DFT results

According to MS1, tetragonal Ni1 Rh4 Ti3 (space group P4/mmm, no. 123) (remark: doubtful: it includes the strain energy of another functional's geometry) has an energy of formation of -0.70 eV per atom.
At the DFT-HSE06 level, monoclinic Cu2 Hf1 K2 S4 (space group C2/m, no. 12) shows an energy of formation of -1.23 eV per atom.
At the DFT-HSE06 level, monoclinic Ga2 Ge1 Pb1 Y3 (space group Cm, no. 8) shows an energy of formation of -0.75 eV per atom.
At the rVV10 level, triclinic C3H7SbO2 (space group P-1, no. 2) shows an energy of formation of -0.30 eV per atom.
At the DFT-PBEsol level, tetragonal In1 Pt6 Sb1 (space group P4/mmm, no. 123) shows an energy of formation of -0.31 eV per atom.
At the SCAN level, tetragonal O4 Ta1 Ti1 (space group I-4m2, no. 119) (remark: doubtful: it includes the strain energy of another functional's geometry) shows an energy of formation of -3.14 eV per atom.
At the DFT (LDA) level, monoclinic Pt2 S6 Ta1 (space group C2/m, no. 12) (remark: doubtful: it includes the strain energy of another functional's geometry) shows an energy of formation of -0.60 eV per atom.
According to vdW-DF-C09, Rb2AgBr7 (space group I4/mmm) (remark: doubtful: it includes the strain energy of another functional's geometry) has an energy of formation of -1.13 eV per atom.